DFT results

r²SCAN on HSE06 geometries gives Cd on C's site in C in Fd-3m (charge 0, spin 1, about C3v symmetry, nucleus: Cd with 12 C at 1.89 to 2.57 Å, part of the defect, 1.92 Å from the atom with the most spin) (remark: the isotropic part lacks core polarization) an isotropic hyperfine parameter a(¹¹¹Cd) of 372 MHz and an axial part (A∥ − a_iso)/2 of the cadmium-111 hyperfine interaction of 78.6 MHz. RPBE on rescaled r²SCAN geometries gives a single He atom inserted into amorphous WSi₂ (in one cell, at the most stable site, with nearby atoms Si 2.55, Si 2.64, Si 2.68, Si 2.69, Si 2.71, Si 2.73, Si 2.75, W 2.96, W 3.39, W 3.41, W 3.44, W 3.45, W 3.55, W 3.61, W 3.76 Å away, without zero-point energy) (remark: not checked against measurements; a most stable site has a host atom moved to another place, and a lower one may have been missed; a learned potential made the glass) an E_sol per atom at the most stable site, He gas reference of 1.19 eV. HSE gives Ta on Si's site in 4H-SiC in P63mc (4H polytype, charge 0, spin 1/2, on the quasi-cubic site of Si, about C1 symmetry, nucleus: Si with 4 C at 1.85 to 1.89 Å, 3.18 Å from the atom with the most spin, mean of 2 alike) (remark: not fully relaxed; the isotropic part lacks core polarization) a ²⁹Si isotropic hf coupling (Axx + Ayy + Azz)/3 of -29.8 MHz and a ²⁹Si dipolar hyperfine coupling T (A∥ = a_iso + 2T) of -1.55 MHz. GGA-PBEsol gives a vacancy–Mo defect pair (V_Ta–Mo_Ta) in WC-type tantalum nitride (at the global minimum of its migration energy profile) (remark: a rival form or path lies close; not checked against measurements) a lowest principal elastic dipole moment (positive sign: defect expands the lattice) of -25.5 eV, a middle principal value of the elastic dipole tensor Pij (positive = expands the crystal) of -7.2 eV and a largest principal value of the elastic dipole tensor (positive for lattice expansion) of -6.8 eV. r²SCAN+rVV10 gives the reaction Si-H* + Al(OiPr)3 → Si-Al(OiPr)2* + iPrOH (ligand exchange on a hydrogen-ended surface) on hydrogen-passivated Si(100)-2×1 surface with one H bonded to each dimer Si atom (slab area 1.18 nm² per cell) a difference in surface-normal dipole per cell, reacted surface without any gaseous product minus the step's starting surface (positive towards the vacuum) of 0.14 e Å. rev-vdW-DF2 gives bond cleavage in CH₃CH₂I* yielding C₂H₅* and I* on the (0001) facet of Ru after preadsorption of 1.9 C5H4Et per nm² (cell cross-section 1.59 nm^2) (remark: this method missed its lab check on clean surfaces' barriers; further bonds break past the saddle) an activation barrier relative to the adsorbed reactant of 0.15 eV and a reverse activation energy relative to the separately adsorbed products of 1.48 eV. r²SCAN on r²SCAN+rVV10 geometries gives intact adsorbed butanal on amorphous Si2N2O with 1.7 NH2, 3.4 OH and 3.4 NH per nm² (coverage 0.85 per nm²) (remark: one small patch, and a learned potential made the glass; the surface is metastable, as it has a lower form) a change in the vacuum energy level from the adsorbate-free to the adsorbate-covered surface of -0.31 eV. HSE predicts that an Y–Ga defect pair (Y_Al–Ga_Al) in sapphire (alumina) (charge -1, spin 1/2, about C1 symmetry, nucleus: Al with 6 O at 1.70 to 2.05 Å, 3.82 Å from the atom with the most spin) (remark: this charge is never the stable one) has a quadrupole coupling constant CQ(²⁷Al) of -13.8 MHz, a quadrupolar asymmetry parameter ηQ of 0.19, an integrated spin magnetization in the atom's Voronoi volume of 0.005 electrons, a PAW-sphere s spin population of the atom of 0.003 electrons, a PAW-sphere p spin population of the atom of 0.002 electrons and a Nd↑ − Nd↓ in the atom's PAW sphere of 0.002 electrons.